Compound & System & Theory & Remark & Segregation energy from its most stable site in bulk Ir (negative if bound) (most stable site) [eV] \\
\hline
W at the symmetric Σ9 (221)[1-10] tilt GB in Ir (fcc) & 1.13 solute atoms per nm² & DFT (PBEsol) & the same calculation in r2SCAN missed its lab check & -0.20 \\